Compound; Space group; Case; Method; Result
tetragonal Sr₂TiSnO₆; I4/m; under 6 GPa pressure; mBJ; electron effective mass 0.74 electron masses
matlockite-type PbFI; -; -; HSE06@PBE; calculated smallest direct gap 2.724 eV
tetragonal CuMnAs; -; ε_biax = +3% in the (001) plane; LDA; magnetic moment 0.00 μB per atom
rhombohedral Sr₂OS; R3̄m; -; PBE+D3(BJ); volume 21.7 Å³ per atom